First-principles data

Formula	Space group	System	Method	Remark	Result
hexagonal BN	-	holes	r²SCAN with spin–orbit coupling	-	maximum S²σ/τ at 300 K 35 ×10¹⁰ W/(m K² s); maximum S²σ/τ at 600 K 73 ×10¹⁰ W/(m K² s); maximum S²σ/τ at 900 K 110 ×10¹⁰ W/(m K² s)
B6O	R-3m	free carriers (electrons)	HSE06 with spin–orbit coupling	-	maximum S²σ/τ at 300 K 2.4 ×10¹⁰ W/(m K² s); maximum S²σ/τ at 600 K 6.7 ×10¹⁰ W/(m K² s); maximum S²σ/τ at 900 K 12 ×10¹⁰ W/(m K² s)
KTlO2 (potassium thallium oxide)	R-3m	holes	HSE06 with spin–orbit coupling	-	maximum S²σ/τ at 300 K 47 ×10¹⁰ W/(m K² s); maximum S²σ/τ at 600 K 68 ×10¹⁰ W/(m K² s); maximum S²σ/τ at 900 K 71 ×10¹⁰ W/(m K² s)
MgGaAlSe4 (magnesium gallium aluminum selenide)	I-4	free carriers (electrons)	HSE06 with spin–orbit coupling	-	maximum power factor per unit relaxation time (PF/τ) for Seebeck magnitudes ≥ 100 μV/K at 300 K 2.0 ×10¹⁰ W/(m K² s); maximum power factor per unit relaxation time (PF/τ) for Seebeck magnitudes ≥ 100 μV/K at 600 K 5.8 ×10¹⁰ W/(m K² s)
LiSbO3	Pnna	free carriers (electrons)	r²SCAN with spin–orbit coupling	-	maximum S²σ/τ at 300 K 2.7 ×10¹⁰ W/(m K² s); maximum S²σ/τ at 600 K 7.5 ×10¹⁰ W/(m K² s); maximum S²σ/τ at 900 K 13 ×10¹⁰ W/(m K² s)
SrCuScSe3	P21/m	holes	r²SCAN with spin–orbit coupling	The undoped crystal's own electrons and holes change the coefficient by 10 μV/K or more up to 10¹⁸ per cm³ at 600 K and up to 10¹⁹ at 900 K, and the second set's often at heavier doping and lower temperature too. Those values, of which some even have their sign reversed, hang on the gap, and on giving electrons and holes the same relaxation time. r2SCAN usually makes a gap too narrow. HSE06 gives these bands a gap of 1.27 eV	maximum S²σ/τ at 300 K 9.9 ×10¹⁰ W/(m K² s); maximum S²σ/τ at 600 K 16 ×10¹⁰ W/(m K² s); maximum S²σ/τ at 900 K 21 ×10¹⁰ W/(m K² s)
In4GeSb2Te	I-42m	holes	r²SCAN with spin–orbit coupling	The undoped crystal's own electrons and holes change the coefficient by 10 μV/K or more up to 10¹⁹ per cm³ at 300 K, up to 10¹⁹ at 600 K and up to 10¹⁹ at 900 K, and the second set's often at heavier doping and lower temperature too. Those values, of which some even have their sign reversed, hang on the gap, and on giving electrons and holes the same relaxation time. r2SCAN usually makes a gap too narrow. HSE06 gives these bands a gap of 0.22 eV	maximum S²σ/τ at 300 K 4.4 ×10¹⁰ W/(m K² s); maximum S²σ/τ at 600 K 17 ×10¹⁰ W/(m K² s); maximum S²σ/τ at 900 K 35 ×10¹⁰ W/(m K² s)
SrZrSi3O9	P-6c2	free carriers (electrons)	HSE06 with spin–orbit coupling	-	maximum power factor per unit relaxation time (PF/τ) for Seebeck magnitudes ≥ 100 μV/K at 300 K 2.8 ×10¹⁰ W/(m K² s)